Computed values

* trigonal Se₄SnTa (P-3m1), +3% (0001) biaxial strain: PBE+D3(BJ) a-axis length 3.759 Å, cell length c 11.91 Å, ρ_calc 7.013 g/cm^3, nearest-neighbor distance averaged over all atoms 2.682 Å, shortest Ta–X distance (X in the first shell) 2.655 Å, longest Ta–X distance (X = first-shell neighbor) 2.655 Å
* rhombohedral CrFeLuO₄ (R3m), uniaxially strained by +3.6% along [0001]: PBE a-axis length 3.405 Å, cell length c 26.08 Å, ρ_calc 6.598 g/cm^3, nearest-neighbor distance averaged over all atoms 2.030 Å, shortest O–X distance (X in the first shell) 1.969 Å, longest O–X distance (X = first-shell neighbor) 2.079 Å
* cubic ordered Ba₀.₅Sr₀.₅TiO₃ (Fm-3m): PBE a-axis length 7.970 Å, ρ_calc 5.468 g/cm^3, nearest-neighbor distance averaged over all atoms 2.157 Å, shortest O–X distance (X in the first shell) 1.992 Å, longest O–X distance (X = first-shell neighbor) 1.992 Å
* monoclinic PtS₄Zr (P2/m), uniaxially strained by +1% along [001]: PBE+D3(BJ) a-axis length 5.605 Å, cell length b 3.607 Å, cell length c 5.891 Å, ρ_calc 5.786 g/cm^3, nearest-neighbor distance averaged over all atoms 2.452 Å, shortest S–X distance (X in the first shell) 2.422 Å
* tetragonal BiCr₂O₁₀Sr₅ (I4/mmm): PBE+U a-axis length 5.398 Å, cell length c 17.94 Å
* Sn4S7Te (R3m): PBEsol a-axis length 7.505 Å, cell length c 17.88 Å, ρ_calc 4.723 g/cm^3, nearest-neighbor distance averaged over all atoms 2.599 Å, shortest Sn–X distance (X in the first shell) 2.570 Å, longest Sn–X distance (X = first-shell neighbor) 2.869 Å
* tetragonal NbO₄Ti (I-4m2): PBE a-axis length 3.925 Å, cell length c 9.790 Å, ρ_calc 4.509 g/cm^3, nearest-neighbor distance averaged over all atoms 2.006 Å, shortest O–X distance (X in the first shell) 2.004 Å, longest O–X distance (X = first-shell neighbor) 2.041 Å
* tetragonal CoNiRuSi₆ (I4mm), at 1.5 gigapascals: PBEsol a-axis length 3.778 Å, cell length c 16.81 Å, ρ_calc 5.360 g/cm^3, nearest-neighbor distance averaged over all atoms 2.320 Å, shortest Co–X distance (X in the first shell) 2.287 Å, longest Co–X distance (X = first-shell neighbor) 2.315 Å
* orthorhombic Mg₅O₆Zn (Cmmm): PBEsol a-axis length 4.221 Å, cell length b 12.67 Å, cell length c 4.221 Å, ρ_calc 4.163 g/cm^3, nearest-neighbor distance averaged over all atoms 2.102 Å, shortest Zn–X distance (X in the first shell) 2.110 Å
* monoclinic AlGa₂N₆Sc₃ (Cm): PBE a-axis length 11.75 Å, cell length b 3.375 Å, cell length c 7.824 Å, ρ_calc 4.183 g/cm^3, nearest-neighbor distance averaged over all atoms 1.987 Å, conventional-cell β 99.57 deg
* monoclinic MoS₄Ta (Cm), -1.5% (100) biaxial strain: PBE+D3(BJ) a-axis length 11.96 Å, cell length b 3.185 Å, cell length c 5.526 Å, ρ_calc 6.470 g/cm^3, nearest-neighbor distance averaged over all atoms 2.412 Å, shortest Mo–X distance (X in the first shell) 2.406 Å
* LaYTe6 (Amm2), +1.6% biaxial strain in the (001) plane: PBE+D3(BJ) a-axis length 4.388 Å, cell length b 4.386 Å, cell length c 25.38 Å, ρ_calc 6.754 g/cm^3, nearest-neighbor distance averaged over all atoms 3.152 Å, shortest La–X distance (X in the first shell) 3.251 Å